Simulation summary

- CrHfN2 [P4/mmm]: DFT (LDA) net magnetic moment 0.70 μB/atom